First-principles data

## La2O2(CN2) (Fmmm)
r²SCAN+rVV10 results
magnetic moment: 0.00 μB per atom

## YB3O6 (Ibam)
DFT (r2SCAN) results
bulk modulus: 155 GPa

## CaCo2SbO6 (R3)
DFT (r2SCAN) results
computed band gap: 1.57 eV

## Mn6OsIr6 (I4/mmm)
DFT (r2SCAN) results
largest atomic moment: 3.60 μB
magnetisation: 0.00 T
size of the spin polarisation at Fermi level: 0.0 %
lead of parallel spins over the best other order: -375 meV per magnetic atom